At the DFT-HSE06 level, Ga_P in zinc-blende gallium phosphide (charge 0, spin 1, about C3v symmetry, nucleus: Ga with 1 Ga at 2.35 Å and 3 P at 2.36 to 2.37 Å, 2.35 Å from the atom with the most spin) (remark: the ground state is unsure; the isotropic part lacks core polarization) shows an isotropic ⁶⁹Ga hyperfine coupling a of -67.7 MHz and an axial ⁶⁹Ga hyperfine coupling b (A∥ = a + 2b) of -1.02 MHz.

According to DFT-HSE06, the (As_Ga–Ga_As) defect complex in zinc-blende gallium arsenide (F-43m, no. 216) (charge -1, spin 1/2, about C3v symmetry, nucleus: Ga with 4 As at 2.44 to 2.46 Å, 2.46 Å from the atom with the most spin, mean of 6 alike) (remark: this charge is never the stable one; rough, as it's sensitive to the k-mesh; the isotropic part lacks core polarization) has an isotropic ⁶⁹Ga hyperfine coupling a of 35.4 MHz and an axial ⁶⁹Ga hyperfine coupling b (A∥ = a + 2b) of 2.72 MHz.

At the DFT-HSE06 level, the (Ge_Ga–Ti_Ga) defect complex in monoclinic gallium oxide (charge +1, spin 1/2, on the Ga site with 4 O at a mean 1.84 Å and the Ga site with 6 O at a mean 2.00 Å, about C1 symmetry, nucleus: Ga with 6 O at 1.93 to 2.07 Å, 3.05 Å from the atom with the most spin) (remark: rough, as it's sensitive to the k-mesh; the isotropic part lacks core polarization) shows an isotropic ⁶⁹Ga hyperfine coupling a of 123 MHz and an axial ⁶⁹Ga hyperfine coupling b (A∥ = a + 2b) of 1.42 MHz.

According to DFT-HSE06, Ru_Ga in wurtzite gallium nitride (charge +2, spin 1/2, about Cs symmetry, nucleus: Ga with 4 N at 1.92 to 2.05 Å, 3.24 Å from the atom with the most spin, mean of 2 alike) (remark: the isotropic part lacks core polarization) has an isotropic ⁶⁹Ga hyperfine coupling a of 29.7 MHz and an axial ⁶⁹Ga hyperfine coupling b (A∥ = a + 2b) of 6.83 MHz.